{"compound": "NiBr2", "space_group": "R-3m", "method": "rev-vdW-DF2", "frequency of the lowest Γ-point optical mode (negative values denote imaginary frequencies) [1/cm]": 102.9}